Calculated properties

Q: What does MACE-MPA-0+D3(BJ) (machine-learned potential) give for C21H12OSe2 (P2/c) (remark: doubtful: it relaxed to a cell whose proportions differ from the given one's by over 8%; without LO-TO splitting)?
A: The highest Γ-point phonon frequency is 3144 cm^-1.

Task: estimate the GGA-PBEsol result for IrGe2 (Fm-3m) (remark: without LO-TO splitting).
Answer: highest Γ-point phonon frequency 184 cm^-1